Calculated properties

Task: estimate the HSE result for MgCd$_{2}$Zn$_{3}$O$_{6}$ (R3) (remark: doubtful: it includes the strain energy of another functional's geometry).
Answer: energy of mixing from MgZnO2 and CdZnO2 in the P3m1 structure -5.489 meV/atom

Q: What does GGA-PBEsol give for the (010) facet of MoPt2-type VPt$_{2}$ (9.4 Å thick layer)?
A: The work function is 4.87 eV.

Task: estimate the GLLB-SC result for cadmium chloride (CdCl$_{2}$) (R$\bar{3}$m) (remark: doubtful).
Answer: hole mass (harmonic mean over directions) 1.465 m_e

Q: What does r2SCAN+D3(BJ) give for a neutral Cu interstitial in Sr2H3I (P-3m1) (24-atom cell, from the pure elements) (remark: doubtful: it includes the strain energy of another functional's geometry)?
A: The formation energy is 2.83 eV.

Q: What does rVV10 give for a sheet of V2MoO8 (Cm) (2 layers) (remark: doubtful)?
A: The ionization potential is 8.59 eV.

Task: estimate the PW91 result for P incorporated on the Se sublattice in Mg$_{4}$SeTe$_{3}$ (P$\bar{4}$m2) (1-in-4 replacement).
Answer: net spin moment of the cell 1 μB and largest spin moment on one atom 0.232 μB

Q: What does SevenNet-0+D3(BJ) (machine-learned potential) give for alpha-LiAlO2 (R-3m)?
A: The formation energy is -2.87 eV/atom.
Measurements on LiAlO2 (phase not stated) find a formation enthalpy of -1189.6 kJ/mol (298 K).

Q: What does PET-OMat-S (machine-learned potential) give for the (110) facet of LiNiAl$_{2}$ (Fm$\bar{3}$m) (4.2 Å thick layer)?
A: The surface energy is 1.10 J/m2.

Task: estimate the GGA-PBEsol result for O incorporated on the C sublattice in Hf$_{2}$CSi (Imm2) (1-in-8 replacement).
Answer: density of states within about 0.4 eV of the Fermi level 0.604 states/eV per atom

Q: What does HSE give for a neutral S vacancy in a sheet of MoS2 (under +1.2% of biaxial strain in its plane, 36-atom cell)?
A: The electron affinity is 4.61 eV.

Q: What does GGA-PBE give for the (110) facet of Co$_{2}$FeSi (Fm$\bar{3}$m) (6.0 Å thick layer)?
A: The surface energy is 1.95 J/m2.

Task: estimate the GGA-PBEsol result for a (110) film of CdSe (about 8 Å thick, with Te for the outermost Se).
Answer: work function 4.75 eV

Task: estimate the GGA-PBEsol result for KAgSiO3 (C2/c).
Answer: shortest distance between two atoms 1.605 Å

Q: What does r²SCAN give for yttrium orthoaluminate (YAlO$_{3}$) (R32)?
A: The lattice constant a is 5.349 Å and the lattice constant c is 13.77 Å.

Q: What does r2SCAN+D4 give for a two-dimensional crystal of InSbSe$_{3}$ (R3m) (2-layer stack) (remark: doubtful)?
A: The ionization potential is 6.04 eV.

Q: What does EAM (force field) give for the (11$\bar{2}$0) facet of TiW$_{2}$ (P$\bar{3}$m1) (11.1 Å thick layer)?
A: The surface energy is 2.06 J/m2.